First-principles data

compound	symmetry	theory	energy above hull [meV/atom]	cohesive energy [eV/atom]	density [g/cm³]
Li3VS4	P-43m	r2SCAN+rVV10	33	3.99	1.64